## tetragonal zinc silicon arsenide (ZnSiAs2) (P-4m2)
a fit to the RPA's screening (on r2SCAN's bands) results
inverse screening length: 1.24 Å⁻¹